Simulation summary

Calculations on a shorted metal-ferroelectric-metal structure of Pca2_1 Hf₀.₅Zr₀.₅O₂(001) with W(110) as top and bottom electrodes (8 cation planes thick, ordered alloy, bcc W strained to fit the film, abrupt single-domain model, polarization counted from cubic fluorite, with 1/2 O added and 1/2 H added for each outermost cation at its top interface) with LDA on r2SCAN+rVV10 geometries (remark: not checked against measurements; such voltages were far off in lab checks, mostly with the wrong sign) yield a built-in voltage (top electron barrier minus bottom, at zero displacement field) of -0.09 V.